Co₅Ru₂ [R3̄m] / AM05 / density of states within about 0.2 eV of the Fermi level: 1.312 states/eV per atom / spin polarisation near the Fermi level: -39.73 % / largest spin moment on one atom: 1.663 μB
Hg₂Cd₃Se₂Te₃ [Cm], neutral Se vacancy (next to 1 Cd and 3 Hg), 30-atom cell / r2SCAN / mean outward shift of the defect site's first shell of neighbours: -0.130 Å / largest shift of a host atom: 2.127 Å
RuSr₂H₆ [Fm3̄m] / PBEsol / bulk modulus: 52 GPa
Sn₂Al₂Ba₃, (100)-oriented film, about 11 Å thick, with Cd for the outermost Al / HSE06 / calculated band gap: 0.0 eV
Zn₇Co₅Ca [C2], neutral Zn vacancy (next to 1 Ca, 6 Co and 7 Zn), 26-atom cell / r2SCAN / mean outward shift of the defect site's first shell of neighbours: -0.021 Å / largest shift of a host atom: 0.145 Å
η-manganese(II) nitride, Pt at the Mn position (5-fold site), 1 in 24 / r²SCAN+rVV10 / density of states within about 0.4 eV of the Fermi level: 0.281 states/eV per atom / spin polarisation near the Fermi level: 14.08 % / net spin moment of the cell: 5.078 μB / largest spin moment on one atom: 3.847 μB
Sn₃Mn₂O₈ [C2/m] / PBEsol / volume: 13 Å³ per atom
WV [Pm3̄m], Ti at the vanadium position, 1 in 16 / r²SCAN+SOC / substitution energy: 0.5 eV
CrCs₂F₆, (110)-oriented film, about 13 Å thick, with Br for the outermost F / HSE06 / calculated band gap: 0.0 eV
SrB2F8 [C2/m], Zn substituting for B, 1 in 8 / PBEsol / substitution energy: 6.2 eV
ilmenite-type calcium stannate, Pt at the Ca position, 1 in 6 / optB86b-vdW (remark: doubtful: it includes the strain energy of another functional's geometry) / substitution energy: 8.3 eV
Co₆Ti₇ [R3̄m], neutral Ti vacancy (6-fold site), 52-atom cell / BEEF-vdW / density of states within about 0.4 eV of the Fermi level: 1.147 states/eV per atom
Au₂NiMo [P4mm], (110)-oriented surface, 5.8 Å film / r2SCAN / density of states within about 0.2 eV of the Fermi level: 0.933 states/eV per atom
Cu2AlBSe4 [I-4], (100) surface, 5.4 Å film / HSE06 / mean distance to the nearest neighbour: 2.129 Å / distance between the film's outermost nuclei: 6.118 Å / shortest distance between two atoms: 1.881 Å
CdCeCsSe₃ [Cmcm], Ba at the Cs position, 1 in 6 / PBEsol+SOC (remark: doubtful: the moment doesn't fit the electron count, so bands are partly filled on this k-mesh) / net spin moment of the cell: 6.439 μB / largest spin moment on one atom: 0.984 μB / largest orbital moment on one atom, in size: 0.783 μB
MnPd12Au3 [P4/mmm], Cu substituting for Pd (site 5 of 5), 1 in 24 / PBEsol (remark: doubtful) / net spin moment of the cell: 9.567 μB
Zn2GeSi2O8 [C2/m], Sb substituting for Si, 10% Sb / RS-DDH (remark: doubtful) / calculated widest gap near the Fermi level: 2.605 eV
Mo₂CrW₂ZrN₆ [P312] / LDA (remark: doubtful: it includes the strain energy of another functional's geometry) / energy of formation: -1.2 eV per atom
FeCaGe₂O₆ [C2/c] / PET-OMat-S (machine-learned potential) / bulk modulus: 88 GPa
FePd2O6, sheet / r²SCAN+rVV10 (remark: doubtful: the cell's symmetry or starting geometry may have kept it from a lower structure) / work function: 7.2 eV
CuAg₆ [R3̄], (112̄0)-oriented surface, 7.5 Å film / LDA (remark: doubtful) / density of states within about 0.2 eV of the Fermi level: 0.262 states/eV per atom
ZnPdLa₂ [P2₁/m] / r2SCAN / shortest distance between two atoms: 2.823 Å
Zn₂KBO₃Br₂ [R32], As at the O position, 1 in 12 / r²SCAN+D3(BJ) / net spin moment of the cell: 1 μB / largest spin moment on one atom: 0.246 μB
Ba5SnS6 [C2/m], neutral Ba interstitial, 36-atom cell, from the pure elements / LAK (remark: doubtful: it includes the strain energy of another functional's geometry) / defect formation energy: 0.4 eV